We ran LDA on GaAlO₃ (space group No. 221) and found that its N(E) within ~0.2 eV of E_F is 0.443 states/eV per atom.